Mg3Te2S (P3m1) by G0W0@r²SCAN (with r²SCAN's spin-orbit coupling added) -> calculated E$_g$^dir (G0W0+SOC) 3.20 eV, calculated difference between the direct and fundamental band gaps (G0W0+SOC) 0.00 eV
CdHgSSe (R3m) by G0W0@r²SCAN (with r²SCAN's spin-orbit coupling added) -> calculated E$_g$^dir (G0W0+SOC) 0.53 eV, calculated difference between the direct and fundamental band gaps (G0W0+SOC) 0.00 eV